optB88-vdW//rev-vdW-DF2 run on reaction ZrCpCl3* → ZrCpCl2* + Cl* on Al-terminated D023-ZrAl3(110) (remark: this method puts whole depositions too far uphill) finished: energy of reaction with all species adsorbed separately = -0.47 eV
r²SCAN run on amorphous In-Ga-Zn oxide (In:Ga:Zn = 3:2:1), Zn atom (bonded to 3 O; to 4 O without the defect; 2.86 Å from the defect) at an O vacancy (charge +2; the missing O was bonded to 1 In, 2 Ga and 1 Zn; nearest metals In at 2.3 Å, Ga at 2.3 Å, Ga at 2.4 Å, Zn at 2.9 Å and Ga at 3.0 Å) (remark: such values missed their lab check; a learned potential made the glass) finished: ⁶⁷Zn C_Q = 44.1 MHz, asymmetry parameter η of the electric field gradient tensor = 0.50
r²SCAN+rVV10 run on rearranged, otherwise bare β-Si3N4(0001) slab with H adatoms at an areal density of 4.0 nm⁻², reaction 1/2 H2(g) → H(surface), 1.50 nm² cell (remark: not checked against measurements; its edge-sharing tetrahedra may be unusually reactive) finished: mean energy change of the reaction on going from zero to this coverage = -1.43 eV, mean reaction energy between 2.7 nm⁻² and this coverage = -1.43 eV
r²SCAN+rVV10 run on 2D h-BN (one layer), reaction NH3 → NH2* + H* (dissociative adsorption), 1.35 nm² cell (remark: not checked against measurements) finished: binding energy of the reactant to the surface (negative if bound) = -0.13 eV, reaction energy ΔEr with respect to the isolated reactants = 1.57 eV
PBEsol on r²SCAN+rVV10 geometries run on a free-standing (001) film of 6 cation layers cut from polar orthorhombic (Pca21) ZrO2, polar axis c, 1×2 cell, with 2 × (OH⁻ added on the positive face and H⁺ added on the negative face), doped with 1 Zn for Zr and 1 O vacancy per 53 Å² cell, dopants in the outermost cation layer at the polarization's positive face (remark: the same calculation in r2SCAN+rVV10 missed its lab check; the doped film is only metastable; the doped film is only metastable with the dopants in the middle; includes a rearrangement of a face with the dopants in the middle) finished: E_seg relative to the middle of the film (negative means favorable) = -0.265 eV per Zn
LC-ωPBE-D3(BJ)/SMD//B3LYP-D4 run on the aqueous cleavage of the Si-O bond of Si(OH)3-OH by HF, 4 further explicit waters, etchant at 1 mol/L, associative path (remark: this method missed its lab check) finished: free energy of the pre-reaction complex with respect to the isolated reactants at 25 °C = 19.9 kJ/mol, Gibbs energy of activation Δ‡G for TS1 measured from the isolated reactants (formation of the Si-F bond, 25 °C) = 63.4 kJ/mol, relative free energy ΔG of the adduct IM1 at 25 °C (separated reactants taken as zero) = 37.0 kJ/mol, Gibbs free energy change from the separated reactants to the second intermediate, an adduct, at 25 °C = 23.1 kJ/mol, ΔG(separated reactants → Si-O cleavage TS3) at 25 °C = 32.8 kJ/mol, relative Gibbs energy of the post-reaction complex (25 °C, separated reactants as zero) = 3.0 kJ/mol
PBEsol on rescaled r²SCAN geometries run on tetragonal intermetallic NbAl3 (I4/mmm), one Cl atom captured by the Al monovacancy, the lowest of the inequivalent Al sites, Cl next to 4 Nb and 8 Al (remark: not checked against measurements) finished: Eb of interstitial Cl to the vacancy (no ZPE, Eb > 0 for attraction) = 4.37 eV, Eb(Cl–vacancy) for interstitial Cl (positive = bound, incl. r²SCAN ZPE) = 4.40 eV
r²SCAN ΔSCF on r²SCAN+rVV10 geometries run on bare (111) slab of bixbyite-phase In2O3, Cl atom (in BCl2; bonded to B; one of 2 alike) of reacted BCl3 (split into BCl2 (on O) and Cl (on In)), coverage 0.56 per nm² (remark: not checked against measurements; other products may be lower) finished: Cl 2p3/2 XPS chemical shift referenced to the Cl atom bonded to B in the free BCl3 molecule = -1.92 eV, initial-state contribution to the Cl 2p3/2 core-level shift relative to Cl bonded to B in gas-phase BCl3 = -0.75 eV, screening contribution to the Cl 2p3/2 binding energy shift with respect to Cl bound to B in gaseous BCl3 = -1.17 eV
ωB97X-D3(BJ) run on oxidative addition reaction RhCl(CO)2 + GeH4 → RhH(GeH3)Cl(CO)2 in the gas phase finished: molar reaction entropy ΔrS at T = 298 K and p = 1 bar = -141.8 J/(mol K), ΔZPVE from reactants to products = 5.9 kJ/mol
r²SCAN run on zincblende GaAs, carbon–lithium complex (C_As–Li_i), charge 0, C3v symmetry, local vibrational mode: the 4th highest of 4 finished: change in harmonic vibrational wavenumber on substituting ⁶Li for ⁷Li in the defect = 23.9 cm⁻¹
rev-vdW-DF2 with HSE06 band edges run on zircon-type ZrSiO4, substitutional boron impurity at the zirconium site, with the pure elements as reservoirs (remark: not checked against measurements) finished: formation energy ΔEf with the Fermi level at the center of the bandgap = 7.97 eV, stable charge state q at midgap EF = -1 e
r²SCAN+rVV10 run on hydroxyl-terminated monoclinic ZrO2 (-111) (terminal OH: 2.3 nm⁻², bridging OH: 2.3 nm⁻², H2O: 2.3 nm⁻²), surface O atom (bonded to H and Zr, and to Zn of the adsorbate; level with the adsorbate-free surface's top heavy atom) beside the adsorbed product of the step O-H* + ZnEt2 → O-ZnEt* + C2H6, coverage 0.75 per nm² (remark: the product may have lower forms) finished: d_O-H = 0.96 Å, d_O-Zr = 2.14 Å, length of the O-Zn bond to the adsorbed species = 1.97 Å
RPBE + harmonic transition-state theory on rescaled rev-vdW-DF2 geometries and vibrations run on inward diffusion of S at the Si-terminated (021) face of the C49 phase of TiSi2, axes a < c < b, 1.2 S atoms/nm², from its most stable site up to 2.37 Å deep to that 2.37 to 4.73 Å deep (remark: not checked against measurements; the real surface would probably be partly covered by its own adatoms; a host atom moved far off its site; metastable, as a structure with a displaced host atom lies over 1 eV lower) finished: log₁₀ rate constant (s⁻¹) at 200 °C = -16.7, log₁₀ rate constant (s⁻¹) at 300 °C = -11.6, log₁₀ rate constant (s⁻¹) at 400 °C = -8.0
HSE run on hafnon (HfSiO4), boron–vacancy complex (B_Si–V_O), charge +2, spin 1/2, about Cs symmetry, nucleus: Si with 4 O at 1.62 to 1.63 Å, 3.34 Å from the atom with the most spin, mean of 2 alike (remark: the isotropic part lacks core polarization) finished: ²⁹Si A-tensor principal component of least magnitude = 1.72 MHz, ²⁹Si principal hyperfine coupling constant (intermediate in magnitude) = 2.64 MHz, silicon-29 hyperfine interaction along the principal axis of strongest coupling = 2.82 MHz
r²SCAN run on amorphous In-Zn oxide (In:Zn = 5:1), In atom (with a share of the trapped electrons; neighbours O at 2.19, 2.21, 2.22, 2.49 and 2.55 Å; nearest metal In at 2.81 Å; 3.54 Å from the defect) at interstitial H (charge -1; as a hydroxyl; nearest metals Zn at 2.4 Å, In at 2.6 Å, In at 2.9 Å, In at 3.0 Å and In at 3.0 Å) (remark: a learned potential made the glass; the structure isn't a minimum in HSE06; it may ionize in a larger cell; metals trap two of the electrons, and in HSE06 such forms are almost never as stable as charge +1; includes a lasting rearrangement of the glass) finished: change in s-orbital occupation in the atomic sphere relative to the same atom in the defect-free structure = 0.11
r²SCAN run on cubic Y2O3 (Ia-3), Al on Y's site next to N on O's site, charge +4, C1 symmetry, local vibrational mode: the 2nd highest of 6, an asymmetric O-N-O stretch (remark: its lab check passed, but had no case like this) finished: harmonic vibrational wavenumber = 946 cm⁻¹, harmonic frequency ω with nitrogen-15 substituted for the defect's nitrogen-14 atom = 927 cm⁻¹